According to DFT-r2SCAN, As on Hf's site in HfZrO4 (P-1) (an ordered alloy) has a Bader charge of the As atom (defect charge +1) of 2.78 e and a Bader charge of the As atom (defect charge -1) of 1.87 e.